PBE gives the Ag2 Br3 Li1 (100) surface (Cmmm) (film thickness 8.4 Å) a computed smallest direct gap of 1.872 eV.
PBEsol+D3 gives the (110) surface of zinc-blende HgSe (F-43m) (6.5 Å film) a computed smallest direct gap of 0.761 eV. In the lab, bulk HgSe (F-43m) shows a band gap of 0.0 eV (zero-gap material).